[r2SCAN+rVV10] CoNiMn₂ (P4/mmm) (remark: doubtful: it includes the strain energy of another functional's geometry): NiMn–CoMn mixing energy (Pm3̄m endmembers as reference) = -41.91 meV per atom